DFT results

formula, space group, system, method, result, measured
In5P3S3, "Pmm2, no. 25", -, r2SCAN+rVV10, magnetic moment per atom 0.00 Bohr magnetons per atom, -
TiNb2C3, "C2/m, no. 12", -, isotropic Eliashberg theory in r2SCAN, "superconducting critical temperature Tc (isotropic Migdal–Eliashberg, r2SCAN) 8.0 K", -
DyPt2Ge2, "I4/mmm, no. 139", -, r2SCAN+rVV10, plasma frequency maximized over polarization directions 6.06 eV; largest minus smallest principal plasma frequency 1.24 eV, -
Tl3Cu3Ta2S8, "C2, no. 5", -, r2SCAN+rVV10, volume per atom 23.8 Å³ per atom, -
C49 titanium disilicide, -, (111)-oriented surface, r2SCAN, workfunction 4.32 eV, TiSi2 (Fddd): work function = 3.95 eV
HfMoN2, Pnma, -, r2SCAN, mass per unit volume 11.61 g/cc; energy relative to the most stable decomposition products 9 meV atom⁻¹; cohesive energy per atom 6.68 eV per atom; D(EF) 0.25 per eV per atom, -
LaHg3, P63/mmc, -, r2SCAN, volume per atom 25.9 Å³ per atom, -
InAl7As8, F-43m, -, r2SCAN+rVV10, B0 75 GPa, -